Computed values

O-deficient, Er-doped monoclinic ZrO2 (P21/c), 6.25% of cation sites holding Er and 1.56% of O sites empty for charge neutrality, -2% biaxial strain relative to the polar phase's (001) plane, lowest-energy orientation for this phase, one Zr30Er2O63 SQS cell by r²SCAN (remark: not checked against measurements) -> mean static permittivity (at fixed strain) 18.7, static permittivity normal to the film (at fixed strain, with its long axis along the film's normal and its twofold axis in the film's plane) 16.2, mean optical permittivity 4.79, lowest principal static permittivity (at fixed strain) 16.0, middle principal static permittivity (at fixed strain) 19.6, highest principal static permittivity (at fixed strain) 20.4
O-deficient, Gd-doped monoclinic Hf0.5Zr0.5O2 (P21/c), 12.5% of cation sites holding Gd and 3.12% of O sites empty for charge neutrality, -2% biaxial strain relative to the polar phase's (001) plane, lowest-energy orientation for this phase, one Hf14Zr14Gd4O62 SQS cell by r²SCAN (remark: not checked against measurements) -> mean static permittivity (at fixed strain) 18.0, static permittivity normal to the film (at fixed strain, with its long axis along the film's normal and its twofold axis in the film's plane) 16.0, mean optical permittivity 4.61, lowest principal static permittivity (at fixed strain) 15.7, middle principal static permittivity (at fixed strain) 18.7, highest principal static permittivity (at fixed strain) 19.6
C-doped monoclinic Hf0.5Zr0.5O2 (P21/c) with 6.25% of cation sites substituted, 0 GPa, Hf15Zr15C2O64 quasirandom supercell, single configuration by LDA -> mean static permittivity (at fixed strain) 17.2, lowest principal static permittivity (at fixed strain) 15.1, middle principal static permittivity (at fixed strain) 17.9, highest principal static permittivity (at fixed strain) 18.6
anatase TiO2 with 1 Zr for Ti in 8 formula units, (001) film at +2% biaxial strain, space group P2, the ideal anatase cell's axes a ≤ b, single domain at 0 K and fixed strain by LDA (remark: the same calculation in r2SCAN+rVV10 missed its lab check; the cell is polar, so this may be a frozen ferroelectric's response) -> mean static permittivity 68.2, static permittivity normal to the film 29.9, static permittivity along a 87.3, static permittivity along b 87.3, static permittivity along c 30.0
O-deficient, Mn-doped monoclinic Hf0.5Zr0.5O2 (P21/c), 9.38% of cation sites holding Mn and 4.69% of O sites empty for charge neutrality, 0 GPa, Zr15Hf14Mn3O61 quasirandom supercell, single configuration by r²SCAN -> mean static permittivity (at fixed strain) 18.3, lowest principal static permittivity (at fixed strain) 16.0, middle principal static permittivity (at fixed strain) 19.1, highest principal static permittivity (at fixed strain) 19.7
monoclinic ZrO2 (space group P21/c) with silicon at a cation fraction of 12.5% filling one adjacent cation plane after another, the planes being normal to the polar phase's a axis, variable-cell relaxation to zero stress, Zr28Si4O64 supercell by r²SCAN+rVV10 (remark: the monoclinic phase is strongly distorted) -> mean static permittivity (at fixed strain) 19.4, lowest principal static permittivity (at fixed strain) 15.7, middle principal static permittivity (at fixed strain) 20.5, highest principal static permittivity (at fixed strain) 21.8
perovskite SrTiO3/LaAlO3 (001) superlattice, 3 and 1 cation planes in turn, stress-free, space group P4bm, pseudocubic axes a ≤ b, single domain at 0 K and fixed strain by r²SCAN+rVV10 with PBEsol's Born charges and ε∞ (remark: this method missed its lab check; omits the quantum motion that keeps real SrTiO3 non-polar) -> mean static permittivity 101, static permittivity normal to the layers 38.9, static permittivity along a 133, static permittivity along b 133, static permittivity along c 38.9
O-deficient, Sr-doped monoclinic Hf0.5Zr0.5O2 (P21/c), 3.12% of cation sites holding Sr and 1.56% of O sites empty for charge neutrality, +1% biaxial strain relative to the polar phase's (111) plane, lowest-energy orientation for this phase, one Zr16Hf15SrO63 SQS cell by GGA-PBEsol (remark: not checked against measurements) -> mean static permittivity (at fixed strain) 20.7, static permittivity normal to the film (at fixed strain, with its long axis at about 55° to the film's normal, its twofold axis at about 55° to the film's normal and the normal within its obtuse angle) 22.2, mean optical permittivity 5.27, lowest principal static permittivity (at fixed strain) 17.9, middle principal static permittivity (at fixed strain) 21.4, highest principal static permittivity (at fixed strain) 22.7
ZrO2 in the tetragonal P42/nmc structure with Gd replacing 12.5% of the cations, charge-balanced by vacancies on 3.12% of the O sites, 0 GPa, Zr28Gd4O62 quasirandom supercell, single configuration by GGA-PBEsol (remark: the same calculation in r2SCAN+rVV10 missed its lab check; the cell is held, and may deform if free) -> mean static permittivity (at fixed strain) 37.4, lowest principal static permittivity (at fixed strain) 31.3, middle principal static permittivity (at fixed strain) 36.2, highest principal static permittivity (at fixed strain) 44.8
Hf0.5Zr0.5O2 in the tetragonal P42/nmc structure with Al replacing 6.25% of the cations, charge-balanced by vacancies on 1.56% of the O sites, +1% biaxial strain relative to the polar phase's (111) plane, lowest-energy orientation for this phase, one Hf15Zr15Al2O63 SQS cell by r²SCAN (remark: the same calculation in r2SCAN+rVV10 missed its lab check; the tetragonal cell is distorted, and is tetragonal only on average) -> mean static permittivity (at fixed strain) 58.4, static permittivity normal to the film (at fixed strain, with its fourfold axis at about 55° to the film's normal) 73.4, lowest principal static permittivity (at fixed strain) 18.7, middle principal static permittivity (at fixed strain) 49.3, highest principal static permittivity (at fixed strain) 107.2
Si-doped monoclinic ZrO2 (P21/c) with 12.5% of cation sites substituted, 0 GPa, Zr28Si4O64 quasirandom supercell, single configuration by HSE (remark: the monoclinic phase is strongly distorted; a more distorted form of the stress-free monoclinic phase is lower) -> mean static permittivity (at fixed strain) 21.2, lowest principal static permittivity (at fixed strain) 17.8, middle principal static permittivity (at fixed strain) 21.3, highest principal static permittivity (at fixed strain) 24.5
Ti-doped polar orthorhombic Hf0.5Zr0.5O2 (Pca2₁) with Ti on 6.25% of cation sites, 0 GPa, Hf15Zr15Ti2O64 quasirandom supercell, single configuration by HSE -> mean static permittivity (at fixed strain) 25.0, static permittivity along the long axis a (at fixed strain) 21.3, static permittivity along b (at fixed strain) 26.8, static permittivity along the polar axis c (at fixed strain) 26.9